XeF2 on a Si(100)-(2×1) slab whose dimer atoms each carry one F, coverage 0.85 per nm², reacted: split into Xe (unbound) and 2 × F (on Si), 2 Xe-F bonds opened by HSE06-D3//r2SCAN+rVV10 (remark: not checked against measurements; other products may be lower) => energy change on reactive adsorption of the gas-phase molecule (negative if exothermic) -7.10 eV
Hf(NEtMe)4 adsorbed on amorphous SiO2 with 4.1 OH per nm², coverage 0.69 per nm², reacted: HfC12H33N4 (with H from the surface, on O) by RPBE-D3//r2SCAN+rVV10 (remark: the same calculation in r2SCAN+rVV10 missed its lab check; one small patch, and a learned potential made the glass; the surface is metastable, as it has a lower form; other products may be lower) => energy change on reactive adsorption of the gas-phase molecule (negative if exothermic) -2.47 eV